Compound; Symmetry; System; Functional; Remark; Result
Y2AgGa9; P4/mmm; neutral Ga vacancy (site 3 of 4), 24-atom cell; HSE06; -; DOS near EF (about ±0.4 eV) 0.268 states/eV per atom
TaNb14Sb; P4/mmm; neutral Nb vacancy (site 5 of 5), 32-atom cell; PBEsol; -; DOS near EF (about ±0.4 eV) 1.131 states/eV per atom
Zr2TaGe2 (zirconium tantalum germanide); P4/mbm, no. 127; neutral Ge on the Zr site (Ge_{Zr}), periodic cell with 40 atoms; PBEsol; -; DOS near EF (about ±0.4 eV) 0.499 states/eV per atom
B1 ZrC; -; Zr-site Cd (Cd_{Zr}), dopant: Cd, 25%; r2SCAN; -; DOS near EF (about ±0.4 eV) 0.318 states/eV per atom
Hf2Pd3Ag intermetallic; P4mm, no. 99; neutral C interstitial (C_{i}), periodic cell with 24 atoms; r2SCAN; -; DOS near EF (about ±0.4 eV) 0.312 states/eV per atom
Pb7Sn2 intermetallic; P-31m, no. 162; -; WC; -; DOS near EF (about ±0.4 eV) 0.477 states/eV per atom
NpRh2Ge2 (neptunium rhodium germanide); I4/mmm, no. 139; Ge-site Si (Si_{Ge}), dopant: Si, 25%; r²SCAN+SOC; -; "DOS near EF (about ±0.4 eV) 0.743 states/eV per atom; M_tot per cell 8.139 μ_B; maximum site-projected spin moment 3.686 μ_B; magnitude of the largest atomic orbital magnetic moment 1.638 μ_B"
L12 NbRu3; -; Nb-site Zn (Zn_{Nb}), 1 in every 8 substituted; r²SCAN+SOC; -; DOS near EF (about ±0.4 eV) 1.073 states/eV per atom
Ti2MnTe6 (titanium manganese telluride); P-3m1, no. 164; -; LDA; -; "DOS near EF (about ±0.4 eV) 0.609 states/eV per atom; spin polarisation near the Fermi level 7.85 %; maximum site-projected spin moment 3.569 μ_B"
YZrAs (yttrium zirconium arsenide); P4/nmm, no. 129; As-site Bi (Bi_{As}), 1 in every 8 substituted; PBEsol; -; DOS near EF (about ±0.4 eV) 0.803 states/eV per atom
Mn7PdN2; P4/mmm; -; AM05; doubtful; "DOS near EF (about ±0.4 eV) 0.993 states/eV per atom; spin polarisation near the Fermi level -18.54 %; maximum site-projected spin moment 3.134 μ_B"
Rb2NaHgF6 (rubidium sodium mercury fluoride); I4/m, no. 87; Rb-site Ba (Ba_{Rb}), 1 in every 6 substituted; PBEsol; -; DOS near EF (about ±0.4 eV) 0.466 states/eV per atom
Zr3Ti3GaBi2 intermetallic; P-62m, no. 189; -; PBEsol; -; DOS near EF (about ±0.4 eV) 0.572 states/eV per atom
C15 NbCr2; -; Nb-site Cd (Cd_{Nb}), 1 in every 8 substituted; vdW-DF-cx; -; DOS near EF (about ±0.4 eV) 0.954 states/eV per atom
Ir5Co9; P3m1; Au substituting for Ir (site 3 of 5), 20% Au; MS-PBEl; -; "DOS near EF (about ±0.4 eV) 0.984 states/eV per atom; spin polarisation near the Fermi level -22.67 %; M_tot per cell 17.55 μ_B; maximum site-projected spin moment 1.933 μ_B"
Hf3Ti4N7; R-3m; C substituting for N (site 1 of 4), 14.3% C; HSE06; -; DOS near EF (about ±0.4 eV) 0.280 states/eV per atom